DFT results

Interstitial H in ThRe2SiC (Cmcm) was studied in r²SCAN, where its binding energy of one added H atom equals -0.55 eV, its volume that one added H atom takes up equals 2.8 Å³ and its change of the cell's net moment with one H atom added equals 0.00 μB.